{"compound": "CoNiSi2", "space_group": "Pmn21", "method": "vdW-DF-C09", "density of states within about 0.2 eV of the Fermi level [states/eV per atom]": 0.356}
{"compound": "MoC", "space_group": "P63/mmc", "system": "(10-10) face, d_slab = 7.5 Å", "method": "GGA-PBE", "density of states within about 0.2 eV of the Fermi level [states/eV per atom]": 0.397}